gaseous Mg(OH)(OMe)⁺, doublet, cation of: hydroxo(methoxo)magnesium by ωB97X-D3(BJ) → zero-point energy 1.359 eV, lowest harmonic wavenumber 46 cm-1, highest harmonic wavenumber 4058 cm-1
reaction of adsorbed CpTiCl3 with adsorbed Al(CH3)2 to give adsorbed CpTiCl2 and Al(CH3)2Cl on Al3Ti(110) with Al termination by r²SCAN+rVV10//rev-vdW-DF2 (remark: the same calculation in rev-vdW-DF2 missed its lab check; may include the slab's own magnetism; a lower minimum lies just before the saddle; further bonds break past the saddle; the top lies below the separated reactants or products) → activation barrier from the separately adsorbed reactants -0.05 eV